DFT results

Crystal; Symmetry; Theory; Remark; E_f [eV/atom]
ScYLa2O8; No. 8; LDA; doubtful: it includes the strain energy of another functional's geometry; -3.27
NbPd2; Immm; PET-OMAD-S (machine-learned potential); -; -0.46
Mn4ZrHf; No. 216; r²SCAN; doubtful; -0.02
AlSc2Bi2N5; No. 160; HSE; -; -0.48